At the r2SCANh level, TiRb4O4 (P-1) shows a static dielectric constant of 8.1.
According to r2SCAN0, ZnBa35O36 (P3m1) has a static dielectric constant of 19.2.
At the r²SCAN level, Sr2BiScO6 (P21/c) shows a static dielectric constant of 20.7.
At the HSE06 level, HfGa3YCa2Si2O14 (C2) shows a static dielectric constant of 15.0.
At the r²SCAN level, LaScB2O6 (P-1) shows a static dielectric constant of 14.2.
According to HSE06, La2O2(SO4) (lanthanum oxysulfate) (C2/c) has a static dielectric constant of 15.0.
According to r2SCAN, with HSE06's ε∞, GdTaO4 (gadolinium tantalate) (C2/c) has a static dielectric constant of 18.0.
At the r²SCAN level, Zr3GeO8 (I-42m) shows a static dielectric constant of 23.0.
According to r²SCAN, Hf3AlLaSr5Ge2O18 (P3) has a static dielectric constant of 24.7.
At the PBE0 level, Sr23HgZr4O32 (Amm2) shows a static dielectric constant of 13.7.
At the r²SCAN level, CaBaO2 (R-3m) shows a static dielectric constant of 27.3.
At the HSE06 level, ZrMgGd2O6 (Ibca) shows a static dielectric constant of 19.6.
According to r2SCAN+U, with HSE06's ε∞, Al6Co2BeO12 (R-3m) has a static dielectric constant of 8.6.
At the HSE06 level, ThHf2O6 (P21/c) shows a static dielectric constant of 37.0.
According to HSEsol, CaFe2O4-type magnesium aluminate has a static dielectric constant of 14.5. As measured, MgAl2O4 (spinel, Fd-3m) has a static permittivity of 8.4 (single crystal, 100 Hz to 100 kHz).
At the HSE06 level, LuAP perovskite shows a static dielectric constant of 15.7. In the lab, LuAlO3 (orthorhombic, Pnma) shows a static permittivity of 12 (film, accumulation capacitance).